## Zr2TiSi2 (P4/mbm, No. 127), (100) face, 10.2 Å film
r2SCAN meta-GGA results
work function: 3.43 eV

## ZrIrAs (Imm2, No. 44), (100) face, 8.3 Å film
vdW-DF-cx results
work function: 4.20 eV

## SrRu2Ge2 (Fddd, No. 70), (001) face, 9.7 Å film
r2SCAN+SOC results
work function: 3.28 eV

## SnSeTe (C2/m, No. 12), (100) face, 11.6 Å film
DFT (PBEsol) results
work function: 5.15 eV

## Ti2NbC, (100) slab, about 10 Å thick (on the ordered crystal's own axes), with Al for the outermost Ti
r2SCAN meta-GGA results
work function: 4.32 eV

## LaNiCuSi2 (I-4m2, No. 119), (100) face, 8.2 Å film
rev-vdW-DF2 results
work function: 4.08 eV

## BaPdZn2 (Cmcm, No. 63), (110) face, 11.8 Å film
HSE06 hybrid DFT results
work function: 3.43 eV

## Ru2Rh3Pt4 (C2/m), (001) surface, 11.6 Å film
r2SCAN meta-GGA results
work function: 5.36 eV